r²SCAN+U+rVV10 run on monoclinic RbKCuCl4 (P2_1/m, #11) finished: mean atomic volume = 27.7 Å3/atom
DFT-r2SCAN run on monoclinic Ba3TiNb4O15 (Pc, #7) finished: mean atomic volume = 13.9 Å3/atom
DFT-HSE06 run on Sr2MnIrO6 (I4/m) finished: largest absolute integrated magnetization in any Mn atomic sphere = 3.30 μ_B, largest absolute integrated magnetization in any Ir atomic sphere = 0.90 μ_B, largest absolute integrated magnetization in any O atomic sphere = 0.21 μ_B
DFT-r2SCAN run on tetragonal ordered Zr2.5Ti0.5Pd2 (P4/mmm, #123) finished: magnetization M = 0.09 μB per atom
DFT-r2SCAN run on monoclinic NaAlF4 (P2_1/c, #14) finished: Al NQCC (absolute value) = 11.0 MHz, highest pure quadrupole resonance frequency of aluminum = 3.28 MHz
r²SCAN+rVV10 shifted to the HSE06 gap run on C10H6N2O4S2 (P21/c) finished: long-wavelength index of refraction = 1.99, electronic contribution to the dielectric constant = 3.97, refractive index at 589 nm = 1.60, double refraction at long wavelengths = 0.467, birefringence Δn at 589 nm = 0.932, photon energy at which the direct absorption coefficient reaches 1 μm⁻¹ = 1.83 eV
DFT-r2SCAN run on Ti5NbPd4 (P4/mmm) finished: magnetization M = 0.00 μB per atom
DFT-r2SCAN run on Ca5Al3 (I4/mcm) finished: D(EF) = 0.59 per eV per atom
r²SCAN with spin–orbit coupling run on monoclinic Cs4Ge(P2S6)2 (C2/c, #15) finished: r²SCAN bandgap including SOC = 2.47 eV; vs lab value: Cs4Ge(P2S6)2 (monoclinic): band gap = 3.1 eV
DFT-r2SCAN run on CaCo2GeN (Cmcm) finished: shortest Co–N bond length = 1.74 angstrom, shortest Co–Ge bond length = 2.39 angstrom, shortest Ca–N bond length = 2.56 angstrom
r²SCAN+rVV10 run on cubic FeC4PH12Br4 (F-43m, #216) finished: zz component of the Fe electric-field-gradient tensor in its principal axis system = 0.018 ×10²¹ V/m², Fe-site field-gradient asymmetry parameter = 0.00, zz component of the C electric-field-gradient tensor in its principal axis system = 1.11 ×10²¹ V/m², C-site field-gradient asymmetry parameter = 0.00, zz component of the P electric-field-gradient tensor in its principal axis system = 0.009 ×10²¹ V/m², P-site field-gradient asymmetry parameter = 0.00
r²SCAN+rVV10 run on orthorhombic RbCeZnSe3 (Cmcm, #63) finished: electron effective mass along [001] = 7.4 mₑ, a-axis electron effective mass = 9.4 mₑ
DFT-r2SCAN run on trigonal CsNO2 (P3_121, #152) finished: bulk modulus B = 18 GPa
DFT-r2SCAN run on tetragonal Ti3Ni4In (P4/mmm, #123) finished: E_f = -0.35 eV atom⁻¹
r²SCAN+U run on triclinic Sr2CoIrO6 (P-1, #2) finished: magnetization M = 0.00 μB per atom
r²SCAN+rVV10 run on triclinic ZnIn2Te3S (P1, #1) finished: calculated VBM–CBM gap = 1.32 eV
DFT-HSE06 run on CsCl4 (P21/c) finished: calculated VBM–CBM gap = 3.82 eV
DFT-r2SCAN run on tetragonal Ni4Zn (I4/m, #87) finished: reflectivity (450 nm) = 62 %, reflectivity (550 nm) = 67 %, reflectivity (633 nm) = 67 %, reflectivity (650 nm) = 68 %
r²SCAN+rVV10 run on K3Al2Sb3 (Cmcm) finished: hole effective mass along the c axis = 0.29 mₑ, effective hole mass parallel to b = 1.1 mₑ, mh* along a = 2.9 mₑ
DFT-r2SCAN run on monoclinic Sc12C5S (C2/m, #12) finished: mean atomic volume = 18.3 Å3/atom
DFT-r2SCAN run on AlB2-type UB2 finished: Re εr at 633 nm wavelength = -3.6, Im(ε) at 633 nm = 40
DFT-r2SCAN run on orthorhombic Y5RhPd2 (Pbam, #55) finished: zz component of the Rh electric-field-gradient tensor in its principal axis system = -11.0 ×10²¹ V/m², Rh-site field-gradient asymmetry parameter = 0.15, zz component of the Pd electric-field-gradient tensor in its principal axis system = -2.62 ×10²¹ V/m², Pd-site field-gradient asymmetry parameter = 0.07, Pd NQCC (absolute value) = 41.8 MHz, highest pure quadrupole resonance frequency of palladium = 12.5 MHz
DFT-r2SCAN run on Ca4Pd7Au6 (Im-3m) finished: Re εr at 633 nm wavelength = -1.0, Im(ε) at 633 nm = 13
r²SCAN+rVV10 run on trigonal LiCdSBr (P3m1, #156) finished: effective mass of holes in the a–b plane = 0.61 mₑ, hole effective mass along the c axis = 16 mₑ